First-principles data

At the B3LYP-D4/C-PCM with 12 explicit outer waters level, the [Zr(C2H4NO2)(OH)4]⁻ anion in water (octahedral, singlet, ligand bound by 1 amine N and 1 carboxyl O; ligand, in any protonation state: glycinate) shows a mean coordination bond length ⟨Zr–O(carboxyl)⟩ of 2.249 Å, a d_av(Zr–N_amine) of 2.396 Å, a d_avg(Zr–OH) of 2.066 Å, a H-bond count with outer waters (solute as donor) of 6 and a H-bond count with outer waters (solute as acceptor) of 8.
According to B3LYP-D4/C-PCM with 12 explicit outer waters, [Zr(C2H3O2)(OH)(H2O)6]2+ in water (dodecahedral, singlet, ligand bound by 1 carboxyl O; ligand, in any protonation state: acetate) has a mean coordination bond length ⟨Zr–O(carboxyl)⟩ of 2.180 Å, a d_avg(Zr–OH) of 2.068 Å, an average zirconium–water bond length of 2.275 Å, a H-bond count with outer waters (solute as donor) of 11 and a H-bond count with outer waters (solute as acceptor) of 3.